## In$_5$ZnCa (P4/mmm, tetragonal), point defect Hf$_{\mathrm{Ca}}$, 1/4 substitution
HISS results
density of states within about 0.4 eV of the Fermi energy: 0.319 states/eV per atom